DFT results

- ZrO2: monoclinic ZrO2 with 3 C and 1 H added, and 2 O removed, in charge state +1, structure ff0d18: PBEsol E − E_initial -0.13 eV
- SiC: 4H-SiC with 2 N added and 3 C removed, in charge state +2, structure c98c02: PBEsol E − E_initial -0.05 eV
- In2O3: In2O3 with 2 Sn added and 3 In removed, in charge state −1, structure fdb4d9: DFT-r2SCAN E − E_initial -0.45 eV
- HfO2: polar orthorhombic HfO2 with 1 Al added, and 1 Hf and 2 O removed, in charge state +1, structure c3fa22: PBEsol E − E_initial -0.15 eV
- Si: silicon with 1 N and 1 H added, and 3 Si removed, in charge state −2, structure 6fdee1: PBEsol E − E_initial -1.58 eV
- SiO2: α-quartz with 1 F and 2 H added, in charge state −1, structure d65a73: PBEsol E − E_initial -0.98 eV
- Cu: the Cu(111) surface with 2 C and 3 O added, structure 8f0069: PBEsol E − E_initial -0.64 eV
- Ge: the Ge(001) surface with 3 O and 1 P added, structure 2cc966: PBEsol E − E_initial -4.88 eV
- InP: InP with 1 Mg, 1 P and 1 Zn added, and 2 In removed, in charge state −1, structure afd1a5: PBEsol E − E_initial -1.38 eV
- GaN: GaN with 1 O added, and 1 Ga and 1 N removed, in charge state −1, structure 7fd9bb: PBEsol E − E_initial -1.12 eV
- Al2O3: α-Al2O3 with 1 Ga and 1 O added, and 1 Al removed, structure bb6ce8: DFT-r2SCAN E − E_initial -0.36 eV
- InSe: monolayer InSe with 1 F and 2 O added, structure 7482e9: PBEsol E − E_initial -3.92 eV
- TiN: the TiN(001) surface with 3 O added, structure 70cd46: DFT-r2SCAN E − E_initial -1.15 eV